DFT results

Formula; Space group; Method; Result
La2PdZnO6; R-3; DFT-PBEsol; "elastic constant C13 118.0 GPa; elastic constant C33 236.3 GPa; elastic constant C44 45.39 GPa; Poisson's ratio (Hill average) 0.362; longitudinal speed of sound in a polycrystal 5.603 km/s; transverse speed of sound in a polycrystal 2.607 km/s"
Mo2Al3; P4/m; hybrid DFT (HSE06); density of states within about 0.2 eV of the Fermi level 0.479 states/eV per atom
BaPt2Au4; I4/mmm; MACE-MPA-0 (machine-learned potential); lowest optical phonon at the zone centre (negative if imaginary) 44.64 cm⁻¹
Al4AsSb3; P3m1, #156; DFT (LDA); energy of formation -0.2 eV per atom